DFT results

PBE+D3(BJ) run on 2H-SnS2, +1% (0001) biaxial strain finished: calculated smallest direct gap = 1.471 eV; vs expt.: unstrained SnS2 (CdI2 type, P-3m1): smallest direct gap = 2.88 eV (single crystal, forbidden direct transitions, optical absorption)
DFT (LDA) run on ordered Hf0.5Zr0.5NiSn (No. 160), +2% axial strain along [0001] at fixed cross-section finished: electron band mass = 0.52 m_0
PET-OMAD-S+D3(BJ) (machine-learned potential) run on NaPSeTe (P3m1) finished: E_form = 0.0 eV per atom
DFT-PBEsol run on GaYP2 (No. 156) finished: hole effective mass mh* harmonically averaged over directions = 1.280 m_0
DFT-HSE06 run on WSnO5 (No. 26) finished: calculated energy band gap = 2.8 eV
GW (G₀W₀@PBE) run on MgI2 (R-3m) finished: calculated smallest direct gap = 5.328 eV
PET-MAD-S 1.6 (machine-learned potential) run on GeSiN2O (No. 8), -0.75% (100) biaxial strain finished: E_strain = 1.403 meV per atom, mean in-plane stress (negative in compression) = -2.360 GPa
PET-OMat-S (machine-learned potential) run on Mg3SeTe2 (No. 164) (remark: without LO-TO splitting) finished: highest phonon wavenumber at q = 0 (without LO–TO splitting) = 281 cm⁻¹